Computed values

## low-density non-crystalline InGaZnO4 (mass density 4.75 g/cm³), In atom (neighbours O at 2.08, 2.10, 2.11 and 2.38 Å; nearest metal Ga at 3.04 Å; 1.92 Å from the defect) at an O vacancy (charge +1; the missing O was bonded to 1 In and 1 Ga; nearest metals Ga at 1.9 Å, In at 1.9 Å, In at 3.2 Å, Zn at 3.5 Å and Zn at 3.9 Å)
LAK on r2SCAN geometries results
remark: not checked against measurements; a learned potential made the glass; the isotropic part lacks core polarization; this form is never the stable one in HSE06
a_iso(¹¹⁵In): 1442 MHz
A_min(¹¹⁵In) (hyperfine principal value of smallest magnitude): 1366 MHz
intermediate-magnitude principal value of the ¹¹⁵In hyperfine tensor: 1370 MHz
¹¹⁵In hyperfine coupling tensor principal component (largest in magnitude): 1590 MHz

## amorphous multicomponent oxide with In, Ga and Zn cations in a mole ratio of 1:1:4, In atom (neighbours O at 2.12, 2.15, 2.18 and 2.22 Å; nearest metal Zn at 3.06 Å; 1.7 Å from the defect) with the most spin in its sphere at an O vacancy (charge +1; the missing O was bonded to 2 In and 2 Zn; nearest metals In at 1.7 Å, Zn at 2.0 Å, Zn at 2.3 Å, Ga at 3.0 Å and In at 3.1 Å)
HSE06 on r2SCAN geometries results
remark: not checked against measurements; a learned potential made the glass; this method's Ga and In couplings were 30 to 70% too small in two measured radicals; the isotropic part lacks core polarization; this form is never the stable one in HSE06
a_iso(¹¹⁵In): 2600 MHz
A_min(¹¹⁵In) (hyperfine principal value of smallest magnitude): 2516 MHz
intermediate-magnitude principal value of the ¹¹⁵In hyperfine tensor: 2521 MHz
¹¹⁵In hyperfine coupling tensor principal component (largest in magnitude): 2763 MHz